diamond-cubic Ge in Fd-3m, Nb on Ge's site / r2SCAN meta-GGA / d_NN(Nb–Ge) at q = +1: 2.63 Å / off-center distance of the Nb dopant, charge state +1: 2.22 Å / d_NN(Nb–Ge) at q = 0: 2.62 Å / off-center distance of the Nb dopant, charge state 0: 2.24 Å / d_NN(Nb–Ge) at q = -1: 2.61 Å / off-center distance of the Nb dopant, charge state -1: 2.30 Å